DFT results

Q: What does r²SCAN with spin-orbit coupling give for HfSTe [P2/m, No. 10] (temperature: 600, doping: 20)?
A: The conductivity mass with 10²⁰ electrons per cm³ at 600 K is 0.82 mₑ and the conductivity mass with 10²⁰ holes per cm³ at 600 K is 0.36 mₑ.